DFT results

According to PET-OMat-S (machine-learned potential), BrCoLaNb2O7 (space group P4/mmm, No. 123) (remark: without LO-TO splitting) has a highest optical phonon frequency at Γ of 945 cm-1.
According to r²SCAN, HfMo3N4 (space group C2/m, No. 12) (-1% uniaxial strain along [001]) has a N(E) within ~0.2 eV of E_F of 0.325 states/eV per atom, an E(ε) − E(0) of 1.458 meV/atom and a σ (uniaxial, tension positive) of -4.375 GPa.